First-principles data

layered hexagonal AlN alloyed with Mg and Ta (16.7% and 8.33% of the cation sublattice, respectively), flat layers imposed, σ = 0, single SQS configuration, Al$_{36}$Mg$_8$Ta$_4$N$_{48}$ by LDA (remark: the same calculation in HSE06 missed its lab check) -> calculated band gap (counting any defect levels) 0.9 eV
first transition state in the aqueous cleavage of the Si-N bond of SiH3-NHSiH3 (a cluster model of hydrogen-rich nitride or polysilazane) by F⁻, 3 further explicit waters, etchant at 1 mol/L, associative path; at this point: Si-F forms by B3LYP-D4/C-PCM -> Si-N distance (bond to the leaving group) 1.737 Å, magnitude of the imaginary frequency 41 cm-1, Si-F distance (forming bond) 2.235 Å, angle between the forming bond and the bond to the leaving group 79 degrees
splitting of surface-bound Ta(HBr)(NH$_2$)Br$_3$ into surface-bound Ta(NH$_2$)Br$_3$ and HBr on the nitrogen-terminated (10$\bar{1}$1) face of the epsilon phase of TaN by optB88-vdW//rev-vdW-DF2 (remark: this method puts whole depositions too far uphill) -> reaction energy (each species adsorbed separately) -0.94 eV
polar orthorhombic (Pca21) HfO2, (101) film at -3% biaxial strain, uniform polarization reversal with the polar and spacer layers swapping roles by HSE06 on r²SCAN+rVV10 geometries (remark: not checked against measurements; may be too low, as this method's own top may lie elsewhere) -> switching barrier 8.8 meV per formula unit
amorphous Ga2O3, Ga atom (bonded to 5 O; 3.34 Å from the defect) at an O vacancy holding one H (charge +1; as H on metal; the missing O was bonded to 3 Ga; nearest metals Ga at 1.7 Å, Ga at 1.9 Å, Ga at 2.1 Å, Ga at 3.3 Å and Ga at 3.4 Å) by HSE06 on r²SCAN geometries (remark: such values missed their lab check; a learned potential made the glass) -> quadrupole coupling C_Q of ⁷¹Ga 13.6 MHz
Si at the coincidence interface of Mo(110) with Ti(0001), one solute atom per 1.05 nm², matched at 15:14 surface cells, rotated by 0.4°, Ti strained by 1.4% and -0.6% by RPBE (remark: the same calculation in r2SCAN missed its lab check; an idealized interface, with no sites tried inside the Ti; the partner has distorted; the host has moments that may be an artifact) -> Rice-Wang change in the work of separation per solute atom (negative if embrittling) (solute on the Mo fracture surface) 0.06 eV
clean Si(001)-2×1, reaction PCl3(g) → PCl2* + Cl* (dissociative adsorption; the two halves go to opposite ends of two neighbouring dimers) at whichever two nearby dimer atoms give the lowest path (bare Si and bare Si), 2.36 nm² cell by RPBE//r²SCAN+rVV10 (remark: r2SCAN+rVV10 missed its lab check on barriers) -> activation barrier (from the adsorbed state) 0.32 eV, transition-state energy (relative to the separated reactants) 0.34 eV, reverse barrier 2.14 eV
the reaction CH3CH* → CH3C* + H* on Si-terminated hexagonal MoSi2(10-11) by RPBE//rev-vdW-DF2 (remark: not checked against measurements) -> reaction energy (each species adsorbed separately) 0.48 eV